Calculated properties

gaseous Nb(NtBu)(NEt2)3⁺ (doublet, cation of: (tert-butylimido)tris(diethylamido)niobium (TBTDEN)) was studied in ωB97X-D3(BJ), where its lowest Hirshfeld spin population on one diethylamido ligand equals 0.00 and its highest Hirshfeld spin population on one diethylamido ligand equals 0.89.
Within ωB97X-D3(BJ), gaseous Nb(NtBu)(NEt2)3⁻ (doublet, anion of: (tert-butylimido)tris(diethylamido)niobium (TBTDEN)) is found to have a lowest Hirshfeld spin population on one diethylamido ligand of 0.04 and a highest Hirshfeld spin population on one diethylamido ligand of 0.09.